Simulation summary

Formula  Symmetry  Case  Theory  Remark  Result
amorphous TiO2 with 4.1 OH/nm²  -  (ethylcyclopentadienyl)(pyrrolyl)ruthenium adsorbed, supercell area 1.46 nm², p_gas = 10 Pa  transition-state theory on optB88-vdW//r2SCAN+rVV10  not checked against measurements; one patch of a glass that a learned potential made  log10 of the equilibrium fractional coverage by the intact molecule, ignoring reactions (250 °C) 0.0
3C-SiC  F-43m  interstitial N, 3C polytype, charge +2, spin 1/2, about C2v symmetry, nucleus: Si with 3 C at 1.83 to 1.86 Å and 1 N at 1.85 Å, 1.85 Å from the atom with the most spin, mean of 2 alike  r2SCAN on HSE06 geometries  -  net spin on the atom (in its Voronoi cell) -0.001 electrons